Computed values

Compound & System & Method & Remark & Quadrupole coupling C_Q of ¹⁷O [MHz] \\
\hline
InGaZnO$_{4}$ (amorphous, low density, 5.24 g/cm³) & O atom (bonded to 1 In and 2 Ga at 1.82 to 2.14 Å), defect-free, quenched sample 1 & LAK on r²SCAN geometries & such values missed their lab check; a learned potential made the glass & 4.79 \\